Crystal & Symmetry & Case & Theory & Remark & Result \\
\hline
Mg$_{4}$WTe$_{3}$O$_{16}$ & C2 & under biaxial strain of -2% in the (001) plane & r2SCAN & - & energy relative to the unstrained structure 8.616 meV atom⁻¹; average in-plane normal stress (+ tensile, − compressive) -6.173 GPa \\
ZrV$_{3}$O$_{8}$ & Cm & - & MACE-MPA-0 (machine-learned potential) & - & lowest Γ-point phonon frequency excluding acoustic modes (imaginary reported as negative) 104.0 cm⁻¹ \\
Rb$_{2}$NbBr$_{2}$I$_{4}$ & C2/m & - & SevenNet-0 (machine-learned potential) & without LO-TO splitting & highest-frequency Γ mode without LO–TO splitting 225 cm⁻¹ \\
WCoRu3 & Cm & - & PET-OMat-S (machine-learned potential) & - & ΔH$_{f}$ 0.1 eV/atom \\
In$_{5}$GaP$_{6}$ & P3m1 & under biaxial strain of +1% in the (0001) plane & r2SCAN & - & (0001) out-of-plane strain -0.477 % \\
HfSnSi4CGe5 & R3 & - & r2SCAN & - & N(E) within ~0.4 eV of E$_{F}$ 0.413 states/eV per atom \\
K$_{3}$BBi$_{2}$ & C2/c & - & PBEsol & - & ΔH$_{f}$ 0.0 eV/atom \\
LiTiRhSn & F$\bar{4}$3m & - & PET-OMat-S (machine-learned potential) & - & V/N 16 Å^3/atom \\